First-principles data

Calculations on a gallium–hydrogen defect pair (Ga_Sn–Hᵢ) in rutile tin dioxide (charge +1, spin 1/2, about C1 symmetry, nucleus: Sn with 6 O at 2.06 to 2.08 Å, 4.67 Å from the atom with the most spin) with DFT-HSE06 (remark: the isotropic part lacks core polarization) yield an a_iso(¹¹⁹Sn) of 13.4 MHz and an anisotropic ¹¹⁹Sn hyperfine coupling constant b (A∥ = a + 2b) of 0.38 MHz.

Calculations on a sulfur–tin defect pair (SO–SnHf) in baddeleyite-type hafnium oxide (charge +1, spin 1/2, on the O site with 3 Hf at a mean 2.08 Å, about C1 symmetry, nucleus: Sn with 5 O at 2.01 to 2.22 Å and 1 S at 2.33 Å, part of the defect, 2.33 Å from the atom with the most spin) with DD-PBE0 on HSE06 geometries (remark: this charge is never the stable one; the isotropic part lacks core polarization) yield an a_iso(¹¹⁹Sn) of 17.8 MHz and an anisotropic ¹¹⁹Sn hyperfine coupling constant b (A∥ = a + 2b) of -11.0 MHz.

With PBEsol on HSE06 geometries, we obtain for a gallium–tin defect pair (GaSi–SnSi) in α-quartz silica (charge 0, spin 1/2, about C1 symmetry, nucleus: Sn with 4 O at 1.89 to 2.00 Å, part of the defect, 2.0 Å from the atom with the most spin) (remark: the isotropic part lacks core polarization) an a_iso(¹¹⁹Sn) of 324 MHz and an anisotropic ¹¹⁹Sn hyperfine coupling constant b (A∥ = a + 2b) of 7.86 MHz.